Computed values

HSE06 run on Na2Pb3PuSe6 (space group C2/m) finished: calculated minimum direct energy gap = 1.00 eV
r2SCAN+rVV10 run on Sn₂BaS₃ (space group P2₁/m), recoil-free γ-ray resonance absorption by tin-119 finished: average isomer shift relative to CaSnO₃ or SnO₂ = 3.07 mm/s
r2SCAN run on NbFeGe (space group Amm2) finished: calculated VBM–CBM gap = 0.0 eV
r2SCAN run on Mn₂NbHf (space group P4/mmm) finished: volume per atom = 17 Å³ per atom
r2SCAN+rVV10 run on Pu₃InNa₃Se₈ (space group R-3m) finished: ω_p = 0.28 eV, rms Fermi velocity ⟨v_F²⟩^(1/2) = 0.36 ×10⁵ m/s, ρλ = 310 ×10⁻¹⁶ Ω m², smallest principal plasma frequency = 0.04 eV, ħω_p (max) = 0.35 eV, resistivity × MFP along the best axis = 215 ×10⁻¹⁶ Ω m²
r2SCAN+rVV10 run on HfAg₃CsS₄ (space group P-43m) finished: average Bader charge of Cs = 0.83 e, average Bader charge of Ag = 0.37 e, average Bader charge of Hf = 2.04 e, average Bader charge of S = -1.00 e
r2SCAN run on Al₁₂Ga₆Ag (space group R-3) finished: ΔE_f = 0.1 eV per atom
r2SCAN+rVV10 run on U₂La₅S₁₂ (space group C2/m) finished: volume per atom = 28 Å³ per atom
r2SCAN+U+rVV10 run on AuNiRb₂Br₆ (space group I4/mmm) finished: Bader volume averaged over Rb sites = 29.1 Å^3, Bader volume averaged over Ni sites = 11.4 Å^3, Bader volume averaged over Au sites = 20.4 Å^3, Bader volume averaged over Br sites = 34.2 Å^3
r2SCAN run on Pd₃Fe (space group Imm2) finished: EFG V_zz (Fe) = 2.78 ×10²¹ V/m², asymmetry parameter of the electric field gradient at Fe = 0.12
r2SCAN+U run on AuFeF₆ (space group R-3) finished: pressure coefficient of the band gap dE_g/dP = 35.2 meV/GPa, calculated band gap volume deformation potential = -0.77 eV, calculated slope of the minimum direct gap vs. ln(V/V_0) = -1.09 eV, logarithmic volume derivative of the magnetic moment = -0.08, hydrostatic bulk modulus = 21.7 GPa
r2SCAN run on Au₂YGe (space group Cmcm) finished: CIELAB lightness L* = 79, redness (a*) = -3, b* = 0.00, CIELAB chroma = 3
r2SCAN run on Cu₁₀CaSr (space group Pmmm) finished: average Bader charge of Sr = 1.34 e, average Bader charge of Ca = 1.40 e, average Bader charge of Cu = -0.27 e
r2SCAN run on Al₂ZnMg (space group I4/mmm) finished: d_NN(Al–Al) = 2.84 Å, shortest Mg–Zn bond length = 2.84 Å
r2SCAN run on Y6C2NS3 (space group C2/m) (remark: metallic, and in good metals electrons carry most of the heat) finished: bulk/shear modulus ratio = 1.41, longitudinal wave speed c_L = 6.74 km/s, v_t = 4.07 km/s, average speed of sound = 4.50 km/s, characteristic Debye temperature Θ = 506 K, glass limit of κ_lat = 1.2 W/(m·K)
r2SCAN+rVV10 run on UCs₃S₄ (space group Cmmm) finished: shortest U–S bond length = 2.50 Å, shortest Cs–S bond length = 3.32 Å
r2SCAN run on Sc2CoRu (space group Fm-3m) finished: Sc 3d orbital occupancy per atom = 1.9, mean energy of the filled scandium 3d states measured from the Fermi level = -1.83 eV, Co 3d orbital occupancy per atom = 7.9, mean energy of the filled cobalt 3d states measured from the Fermi level = -1.69 eV, Ru 4d orbital occupancy per atom = 7.6, mean energy of the filled ruthenium 4d states measured from the Fermi level = -1.91 eV
r2SCAN run on ZrCrKS₄ (space group Pm) finished: shortest Cr–S bond length = 2.45 Å, shortest Zr–S bond length = 2.54 Å, shortest K–S bond length = 3.16 Å
r2SCAN run on Mn₂CrB₆ (space group Immm) finished: Cr 3d orbital occupancy per atom = 5.2, mean energy of the filled chromium 3d states measured from the Fermi level = -2.56 eV, Mn 3d orbital occupancy per atom = 6.0, mean energy of the filled manganese 3d states measured from the Fermi level = -2.73 eV, B 2p orbital occupancy per atom = 2.4, mean energy of the filled boron 2p states measured from the Fermi level = -5.71 eV
r2SCAN+rVV10 shifted to the HSE06 gap run on TaHTeSe (space group R3m) finished: n_∞ = 3.32, high-frequency dielectric constant = 11.0, refractive index n (λ = 589 nm) = 3.76, zero-frequency electronic birefringence Δn(0) = 0.322, Δn at 589 nm = 0.488, threshold energy for direct absorption of 1 per micrometer = 2.44 eV
r2SCAN run on ScHf3C2Se2 (space group P3m1) finished: ε_1 at 633 nm = 2.4, absorptive part ε_2 of the complex permittivity for 633 nm light = 11
r2SCAN+rVV10 run on U₂MnK₂Te₆ (space group C2/m) finished: spontaneous magnetization = 0.26 T, spin polarization P at the Fermi energy = 100 %
r2SCAN run on Ba6SrIn2 (space group C2/m) finished: Bader volume averaged over Ba sites = 50.0 Å^3, Bader volume averaged over Sr sites = 29.6 Å^3, Bader volume averaged over In sites = 63.6 Å^3
r2SCAN+rVV10 run on CoLa₂Si (space group R3m) (remark: elastically unstable) finished: mass per unit volume = 5.62 g/cm^3
r2SCAN+rVV10 shifted to the HSE06 gap run on Bi₂Mg₂Ra (space group P-3m1) finished: calculated excess of the optical onset over the energy gap = 0.16 eV, threshold energy for direct absorption of 10 per micrometer = 1.92 eV, direct absorption coefficient at 589 nm = 22 per μm, theoretical maximum power conversion efficiency of a 0.5 μm thick solar cell from direct absorption = 24.4 %
r2SCAN+U run on NiSnO₃ (nickel stannate) (space group R3c) finished: average Bader charge of Ni = 1.32 e, average Bader charge of Sn = 2.56 e, average Bader charge of O = -1.29 e
r2SCAN run on MnCr₅Si₂ (space group P-4m2) finished: average on-site plus induced spin moment μ_s per Mn = 1.83 μ_B
r2SCAN+rVV10 run on PuZnRbSe₃ (space group Cmcm) finished: Pu atomic magnetic moment μ(Pu) = 4.83 μ_B
r2SCAN run on InHfCu₂ (space group P6₃/mmc) finished: ΔE_f = -0.2 eV per atom
r2SCAN+rVV10 shifted to the HSE06 gap run on CaTlPO₄ (space group P2₁/m) finished: 589 nm index of refraction with vibration direction approximately normal to (100) = 1.82, RI at 589 nm (along b) = 1.83, refractive index (589 nm, 5° from c) = 1.84
r2SCAN run on VWMo2 (space group P4/mmm) finished: EFG V_zz (V) = -0.01 ×10²¹ V/m², EFG V_zz (Mo) = -2.10 ×10²¹ V/m², asymmetry parameter of the electric field gradient at Mo = 0.75, Mo quadrupolar coupling constant C_Q (absolute value) = 1.12 MHz, highest zero-field quadrupole resonance frequency of the Mo nuclei = 0.309 MHz
r2SCAN run on Ba2Au3Ge (space group Pmm2) finished: C11 = 48.2 GPa, C12 = 37.3 GPa, C13 = 42.6 GPa, C22 = 107 GPa, C23 = 42.3 GPa, C33 = 93.5 GPa